DFT results

[r2SCAN] Fe6CuAlC (iron copper aluminum carbide) (space group F-43m): cell volume per atom = 11.3 Å³/atom